Calculated properties

ordered ReGa0.5Al0.5Si in Pmma, orthorhombic | r²SCAN | crystal density: 10.74 g/cm^3 | formation energy with respect to competing phases: 7 meV atom⁻¹ | atomisation energy per atom: 5.57 eV atom⁻¹
BiIrO4 in P2_1/c, monoclinic | r²SCAN (remark: the magnetic order is undecided) | magnetization M: 0.0 μ_B/atom
Ba2BiTaO6 in R-3, rhombohedral | the study of doping limits (r2SCAN+rVV10, against HSE06's band edges) | p-type pinning energy relative to the VBM: 0.53 eV
defect stannite CdIn2Te4 | r2SCAN+rVV10 | magnetization M: 0.0 μ_B/atom